Calculated properties

crystal  system  functional  Q_Bader(Bi), q = +1 [e]
zinc-blende SiC  substitutional bismuth impurity at the silicon site  r2SCAN meta-GGA  1.39